Calculated properties

SiHCl3* dissociation to SiCl3* + H* on the (10-12) face of Si-terminated NbSi2 carrying 3.9 N(CH3)2 per nm², A = 1.53 nm²; harmonic transition-state theory on optB88-vdW//rev-vdW-DF2 (remark: the same calculation in rev-vdW-DF2 missed its lab check on clean surfaces' barriers; the surface itself rearranges; the barrier may be too low, as DFT didn't follow the whole path; may be too fast, as any rise to the separated fragments isn't counted); log10 of the forward rate constant in s⁻¹ (200 °C) 4.2; log10 of the forward rate constant in s⁻¹ (300 °C) 5.6; log10 of the forward rate constant in s⁻¹ (400 °C) 6.7; log10 of the reaction probability per collision from the gas (300 °C, if the layer doesn't block it) -5.9
elementary step WOF4* → WOF3* + F* on tetragonal WSi2(112) (Si termination) with CH3 pre-adsorbed at 4.8 per nm², A = 1.24 nm²; harmonic transition-state theory on rev-vdW-DF2 (remark: this method missed its lab check on clean surfaces' barriers; the layer rearranges into a higher form than its reference, and a lower one may exist; may be too fast, as any rise to the separated fragments isn't counted); log10 of the forward rate constant in s⁻¹ (200 °C) -1.6; log10 of the forward rate constant in s⁻¹ (300 °C) 0.8; log10 of the forward rate constant in s⁻¹ (400 °C) 2.4; log10 of the reaction probability per collision from the gas (300 °C, if the layer doesn't block it) -12.3
the reaction SiI2CH2CHCH2* → CH2CHCH2* + SiI2* on Co/Si-terminated CoSi2(110); harmonic transition-state theory on r2SCAN+rVV10//rev-vdW-DF2 (remark: the same calculation in rev-vdW-DF2 missed its lab check on barriers; no saddle, and the path may rise further); log10 of the forward rate constant in s⁻¹ (200 °C) 0.2; log10 of the forward rate constant in s⁻¹ (300 °C) 2.7; log10 of the forward rate constant in s⁻¹ (400 °C) 4.4
the reaction AlH(CH3)2* → AlH(CH3)* + CH3* on Al-terminated γ-TiAl(110) precovered with 17.5 Al per nm², 1.37 nm² cell; harmonic transition-state theory on optB88-vdW//rev-vdW-DF2 (remark: the same calculation in rev-vdW-DF2 missed its lab check on clean surfaces' barriers; an adsorbed state may be short-lived; the barrier may be far too high, as the top wasn't joined to the reactant; no saddle, as the path falls straight to the products); log10 of the forward rate constant in s⁻¹ (200 °C) 6.8; log10 of the forward rate constant in s⁻¹ (300 °C) 7.8; log10 of the forward rate constant in s⁻¹ (400 °C) 8.4